Q: What does DD-PBE0 on HSE06 geometries give for an Ag_Al center in 2H-AlN (charge +1, spin 3/2, about C3v symmetry, nucleus: Al with 4 N at 1.88 to 1.89 Å, 3.14 Å from the atom with the most spin, mean of 3 alike)?
A: The ²⁷Al CQ is 3.24 MHz and the Voronoi spin population of the atom is 0.002 electrons.